{"compound": "hexagonal Al3LaC3", "space_group": "#194", "system": "(0001) in-plane biaxial strain of +2.4%", "method": "DFT (PBEsol)", "atomic volume [Å3/atom]": 13.8}
{"compound": "cubic FeCr2Nb3B", "space_group": "#227", "method": "DFT (PBE)", "atomic volume [Å3/atom]": 14.0}
{"compound": "Sn2Ge3C3", "space_group": "Pm", "method": "DFT (LDA)", "remark": "doubtful: it relaxed to a cell whose proportions differ from the given one's by over 8%", "formation energy from the elements [eV/atom]": 0.76}
{"compound": "Ruddlesden–Popper Zr2Ba3O7", "method": "DFT (PBEsol)", "formation energy from the elements [eV/atom]": -3.27}
{"compound": "tetragonal RbCsFCl", "space_group": "#123", "method": "DFT (PBEsol)", "electron effective mass [mₑ]": 0.46}
{"compound": "monoclinic MnI2", "space_group": "#12", "system": "+0.8% uniaxial deformation along [010]", "method": "SCAN", "magnetization M [μB per atom]": 0.00}
{"compound": "La2NiZnSb4", "space_group": "P-4m2", "system": "-1.6% biaxial strain in the (110) plane", "method": "DFT (PBEsol)", "D(E) averaged from about 0.2 eV below to about 0.2 eV above EF [states/eV per atom]": 0.325, "total energy per atom referenced to zero strain [meV/atom]": 5.367, "average in-plane stress (tensile positive) [GPa]": -2.291}
{"compound": "trigonal ZnMg2O3", "space_group": "#164", "system": "+0.8% uniaxial deformation along [1-100]", "method": "DFT (LDA)", "calculated Eg^dir [eV]": 3.036}
{"compound": "tetragonal Bi2MnCa", "space_group": "#119", "system": "+3% uniaxial deformation along [100]", "method": "DFT (PBE)", "remark": "doubtful", "D(E) averaged from about 0.2 eV below to about 0.2 eV above EF [states/eV per atom]": 0.239}
{"compound": "GeSi2O6", "space_group": "C2", "method": "DFT (r2SCAN)", "calculated VBM–CBM gap [eV]": 5.29}
{"compound": "rhombohedral CSi3", "space_group": "#160", "method": "DFT (r2SCAN)", "D(E) averaged from about 0.2 eV below to about 0.2 eV above EF [states/eV per atom]": 0.160, "average Fermi velocity [10⁵ m/s]": 6.670}
{"compound": "rhombohedral ordered AlP0.2As0.8", "space_group": "#160", "system": "(0001) in-plane biaxial strain of +1%", "method": "PET-OMAD-S (machine-learned potential)", "total energy per atom referenced to zero strain [meV/atom]": 2.105, "average in-plane stress (tensile positive) [GPa]": 1.493}